tetragonal Ca-Ag-Al compound Ca<sub>2</sub>AgAl<sub>7</sub> (P4mm); r2SCAN meta-GGA; volume-specific absorption cross-section σ<sub>abs</sub>/V of a small sphere in H₂O (400–700 nm) 9.3 μm²/μm³; volume-specific absorption cross-section σ<sub>abs</sub>/V of a small sphere in H₂O (700–1350 nm) 4.6 μm²/μm³
monoclinic Sr-Y-Ni-Ga compound SrY<sub>2</sub>Ni<sub>4</sub>Ga<sub>2</sub> (C2/m); r2SCAN meta-GGA; bandwidth of hyperbolic dispersion 0.00 eV; average imaginary part of the interband relative permittivity (800–2500 nm) 38
hexagonal Hf-Cr-Ir compound Hf<sub>2</sub>Cr<sub>3</sub>Ir (P6<sub>3</sub>/mmc); r2SCAN meta-GGA; average spin moment per Cr atom including induced moments 1.77 μB
tetragonal Fe-Rh-Ir compound Fe<sub>6</sub>RhIr (P4/mmm); r2SCAN meta-GGA; normalized volume derivative of the magnetic moment, (V/M)(dM/dV) 0.37; inverse volume compressibility 211 GPa
orthorhombic yttrium tin telluride Y<sub>4</sub>SnTe<sub>3</sub> (Cmmm); r²SCAN+rVV10; average Bader charge of Y 1.67 e; average Bader charge of Sn -2.06 e; average Bader charge of Te -1.53 e
CaFeSi2O6 (P-1); r²SCAN+U; Weiss constant θ 4.2 K; vs experiment: CaFeSi2O6 (hedenbergite, monoclinic pyroxene, C2/c): Curie-Weiss temperature 35 K (magnetic susceptibility)
rhombohedral Ag-Ga-Al compound Ag<sub>12</sub>Ga<sub>6</sub>Al (R-3); r2SCAN meta-GGA; g(E<sub>F</sub>) 0.26 per eV per atom
trigonal strontium magnesium iridium oxide Sr<sub>3</sub>MgIr<sub>2</sub>O<sub>9</sub> (P-3m1); r2SCAN meta-GGA; shear modulus of elasticity 84.0 GPa; Young's modulus E 214 GPa; Poisson's ratio ν 0.28; density 7.34 g/cm^3; inverse volume compressibility 159 GPa; universal elastic anisotropy index 0.04
half-Heusler LuPdBi; r2SCAN meta-GGA; Lu–Pd nearest-neighbor distance 2.86 Å; Pd–Bi nearest-neighbor distance 2.86 Å
monoclinic La-Ir-Au compound La<sub>4</sub>IrAu<sub>2</sub> (C2/m); r2SCAN meta-GGA; mean atoms-in-molecules (AIM) basin volume for La 28.9 Å3; mean atoms-in-molecules (AIM) basin volume for Ir 35.3 Å3; mean atoms-in-molecules (AIM) basin volume for Au 31.6 Å3
monoclinic Ca₂InBiAs (P2₁/m); HSE06 hybrid DFT; theoretical band gap 0.0 eV
monoclinic cesium iron scandium fluoride CsFeScF<sub>6</sub> (C2); r²SCAN+U; magnetic moment per atom 0.4 μB/atom
rhombohedral lead terbium uranium sulfide Pb<sub>2</sub>TbUS<sub>6</sub> (R3); r²SCAN+rVV10; density of states effective mass for electrons 7.4 mₑ; effective conduction band density of states (300 K) 5e+20 cm^-3; energy of the next same-spin conduction band above the lowest conduction band 0.03 eV; m<sub>h</sub>* (DOS) 17 mₑ; N<sub>V</sub> (300 K) 1.8e+21 cm^-3; VB1–VB2 splitting in the spin channel of the VBM 0.14 eV
trigonal rubidium copper vanadium bromide Rb<sub>2</sub>CuVBr<sub>6</sub> (P-3m1); r²SCAN+U+rVV10; Drude plasma energy ħΩ_p 0.18 eV; rms Fermi velocity ⟨v_F²⟩^(1/2) 0.75 ×10⁵ m/s; lowest plasma frequency ω<sub>p</sub> 0.15 eV; maximum Drude plasma frequency 0.19 eV; transport spin polarisation 99 %
monoclinic MnRhPuO₆ (C2/c); r²SCAN+U; electron mass 13° off the [101] direction 0.81 mₑ; electron mass 17° off the [10−1] direction 3.4 mₑ; electron effective mass along [010] 4.6 mₑ
tetragonal La-Pd-Cu compound LaPd<sub>8</sub>Cu<sub>4</sub> (I4/mmm); r2SCAN meta-GGA; bandwidth of hyperbolic dispersion 0.00 eV; average imaginary part of the interband relative permittivity (800–2500 nm) 38